Computed values

LAK gives W7Ta in Immm an average DOS within approximately ±0.2 eV of the Fermi level of 0.307 states/eV per atom.
BEEF-vdW predicts that Al3Co2Fe3 in R3m (at 3 GPa) has an average DOS within approximately ±0.2 eV of the Fermi level of 0.647 states/eV per atom, a spin polarization P close to the Fermi level of 24.36 % and a largest local spin magnetic moment μ_spin of 2.430 Bohr magnetons.
PBEsol gives Pb2V3HfC2 in P3m1 an average DOS within approximately ±0.2 eV of the Fermi level of 0.619 states/eV per atom.
r²SCAN gives SnSi8C in R3m an average DOS within approximately ±0.2 eV of the Fermi level of 0.104 states/eV per atom, a G_VRH of 55.01 GPa, an isotropic Young's modulus in the Voigt–Reuss–Hill (VRH) scheme of 137.6 GPa, a C11 of 154.8 GPa, a C12 of 58.94 GPa and a C13 of 45.83 GPa.
r²SCAN gives ReNb8 in I4/mmm an average DOS within approximately ±0.2 eV of the Fermi level of 1.118 states/eV per atom, a G_VRH of 25.68 GPa, an isotropic Young's modulus in the Voigt–Reuss–Hill (VRH) scheme of 73.74 GPa, a C11 of 275.9 GPa, a C12 of 134.0 GPa and a C13 of 157.7 GPa.
HISS gives Zr3Se in Cmcm (in the Ti3Se lattice) an average DOS within approximately ±0.2 eV of the Fermi level of 0.357 states/eV per atom.
vdW-DF-C09 predicts that V2Se3 in C2/m (-1.6% axial strain in the [010] direction) (remark: doubtful: the average over energy may be far from the value at the Fermi level itself, and can even change the other way) has an average DOS within approximately ±0.2 eV of the Fermi level of 0.407 states/eV per atom.
OFR2 predicts that Cu3BiS4 in I-42m has an average DOS within approximately ±0.2 eV of the Fermi level of 0.648 states/eV per atom.
rev-vdW-DF2 predicts that Sn2Pt5 in P4/mmm (uniaxially strained by +2% along [110], zero transverse strain) has an average DOS within approximately ±0.2 eV of the Fermi level of 0.216 states/eV per atom.
MGGAC predicts that RuAl2B2 in P4/mbm has an average DOS within approximately ±0.2 eV of the Fermi level of 0.187 states/eV per atom.
r²SCAN predicts that InNi2Pd in P4/mmm (biaxially strained by -1% in the (001) plane) has an average DOS within approximately ±0.2 eV of the Fermi level of 0.731 states/eV per atom, an average Fermi velocity of 3.055 10⁵ m/s, a spin polarization P close to the Fermi level of -68.18 %, a largest local spin magnetic moment μ_spin of 0.431 Bohr magnetons, an energy relative to the unstrained structure of 1.737 meV per atom and an average of the two in-plane principal stresses (tension taken as positive) of -2.038 GPa.
LDA gives AlFeCo in I4mm an average DOS within approximately ±0.2 eV of the Fermi level of 0.683 states/eV per atom, an average Fermi velocity of 2.906 10⁵ m/s, a spin polarization P close to the Fermi level of -29.88 %, a largest local spin magnetic moment μ_spin of 1.899 Bohr magnetons, a magnetocrystalline anisotropy energy E_MCA (positive favors an easy axis) of 0.118 meV per atom and a K_MCA (> 0 for an easy axis) of 1.654 MJ/m³.
PBEsol gives Pd7Rh in Fm-3m an average DOS within approximately ±0.2 eV of the Fermi level of 1.939 states/eV per atom, a G_VRH of 66.55 GPa, an isotropic Young's modulus in the Voigt–Reuss–Hill (VRH) scheme of 181.1 GPa, a C11 of 268.9 GPa, a C12 of 189.6 GPa and a C44 of 94.18 GPa.
LDA predicts that InPtNb in P-62m has an average DOS within approximately ±0.2 eV of the Fermi level of 0.820 states/eV per atom.
r²SCAN gives NiAuAg4 in P4/mmm an average DOS within approximately ±0.2 eV of the Fermi level of 0.477 states/eV per atom.
LDA gives RuW2Ta2 in I4/mmm an average DOS within approximately ±0.2 eV of the Fermi level of 0.757 states/eV per atom.
LDA gives rock-salt GaTe in Fm-3m (-0.75% axial strain in the [001] direction) an average DOS within approximately ±0.2 eV of the Fermi level of 0.376 states/eV per atom, an average Fermi velocity of 12.01 10⁵ m/s, an energy relative to the unstrained structure of 0.283 meV per atom and a σ_uniaxial (tensile > 0) of -0.605 GPa.
r²SCAN+SOC predicts that BiEuLi in P6_3/mmc has an average DOS within approximately ±0.2 eV of the Fermi level of 1.381 states/eV per atom, a largest local spin magnetic moment μ_spin of 6.551 Bohr magnetons and a magnitude of the largest atomic orbital magnetic moment of 0.222 Bohr magnetons.
LDA predicts that Au2AgZn in P4/mmm has an average DOS within approximately ±0.2 eV of the Fermi level of 0.284 states/eV per atom and an average Fermi velocity of 9.927 10⁵ m/s.
r²SCAN predicts that Cr2VTiN4 in Pmmm (at 6 GPa) has an average DOS within approximately ±0.2 eV of the Fermi level of 0.565 states/eV per atom, a spin polarization P close to the Fermi level of 53.75 % and a largest local spin magnetic moment μ_spin of 2.750 Bohr magnetons.
PBEsol gives CuAuY2 in Pmc2_1 an average DOS within approximately ±0.2 eV of the Fermi level of 0.783 states/eV per atom.
LDA (VWN) gives BiInS2 in R-3m an average DOS within approximately ±0.2 eV of the Fermi level of 0.144 states/eV per atom.
LDA predicts that FeRhCaAsP in Imm2 ([010], [001] shear strain component = +1.5%) (remark: doubtful: it relaxed to a cell whose proportions differ from the given one's by over 8%) has an average DOS within approximately ±0.2 eV of the Fermi level of 0.474 states/eV per atom, an energy relative to the unstrained structure of 0.715 meV per atom and a shear stress τ of 1.003 GPa.
HSEsol predicts that Cu3Au-type SnNi3 (+2.4% axial strain in the [001] direction) (remark: doubtful: the average over energy may be far from the value at the Fermi level itself, and can even change the other way) has an average DOS within approximately ±0.2 eV of the Fermi level of 0.332 states/eV per atom.
PBEsol predicts that Ni4Co3Pt3 in P3m1 (in the Fe3Co3Ni4 lattice) has an average DOS within approximately ±0.2 eV of the Fermi level of 1.231 states/eV per atom, a spin polarization P close to the Fermi level of -64.45 % and a largest local spin magnetic moment μ_spin of 1.688 Bohr magnetons.
LDA (VWN) predicts that VMn2 in Fd-3m has an average DOS within approximately ±0.2 eV of the Fermi level of 1.755 states/eV per atom.
r²SCAN predicts that Cu3ScO6 in Cmmm (-1% axial strain in the [010] direction) has an average DOS within approximately ±0.2 eV of the Fermi level of 0.654 states/eV per atom, an energy relative to the unstrained structure of 0.889 meV per atom and a σ_uniaxial (tensile > 0) of -2.579 GPa.
vdW-DF2 predicts that Sn2InCu4Sb in I4/mmm has an average DOS within approximately ±0.2 eV of the Fermi level of 0.517 states/eV per atom.
LDA (VWN) gives Pt6MnCr in P4/mmm an average DOS within approximately ±0.2 eV of the Fermi level of 1.153 states/eV per atom, a spin polarization P close to the Fermi level of 52.52 % and a largest local spin magnetic moment μ_spin of 3.687 Bohr magnetons.
PBEsol predicts that AlPd2Hf in P6_3/mmc has an average DOS within approximately ±0.2 eV of the Fermi level of 0.554 states/eV per atom.
HSEsol gives Co2ZrSi2 in I4/mmm (+3% biaxial strain in the (100) plane, other dimensions held) an average DOS within approximately ±0.2 eV of the Fermi level of 0.304 states/eV per atom.
r²SCAN+rVV10 predicts that TaHfSeTe3 in Pm has an average DOS within approximately ±0.2 eV of the Fermi level of 0.446 states/eV per atom, a G_VRH of 23.27 GPa, an isotropic Young's modulus in the Voigt–Reuss–Hill (VRH) scheme of 56.09 GPa and a polycrystalline Poisson's ratio ν (Hill average) of 0.205.